PET-OMat-S (machine-learned potential) run on GeSiC (I4₁md, tetragonal) finished: formation energy = 0.40 eV per atom
r2SCAN+D3(BJ)-ATM run on HfZrO4 (I41md) finished: formation energy = -3.78 eV per atom
r2SCAN+SOC run on BaPdZnAl (R3m, rhombohedral) finished: formation energy = -0.52 eV per atom
HSE06+D3(BJ) run on Bi2I5Br (P1) finished: formation energy = -0.86 eV per atom
MACE-MPA-0 (machine-learned potential) run on Ti₂Ru₃Ga (P3̄m1, trigonal) finished: formation energy = -0.71 eV per atom
LDA run on WSnS₃Se (Pmm2, orthorhombic) (remark: doubtful: it includes the strain energy of another functional's geometry) finished: formation energy = -0.37 eV per atom
HSE06 run on Cd₃S₂Te (Imm2, orthorhombic) finished: formation energy = -0.70 eV per atom
LDA run on Ti₂GeN (R3̄m, rhombohedral) (remark: doubtful: it includes the strain energy of another functional's geometry) finished: formation energy = -1.43 eV per atom
MACE-MPA-0 (machine-learned potential) run on CuInSn (P4₂/mmc, tetragonal) finished: formation energy = 0.00 eV per atom
BEEF-vdW run on Cs₂PdAuO₄ (Amm2, orthorhombic) (remark: doubtful: it includes the strain energy of another functional's geometry) finished: formation energy = -0.85 eV per atom
r²SCAN run on Li₂UBr₆ (C2/m, monoclinic) finished: formation energy = -1.82 eV per atom
PET-OMat-S (machine-learned potential) run on La₂PdGa (P4/mmm, tetragonal) finished: formation energy = -0.65 eV per atom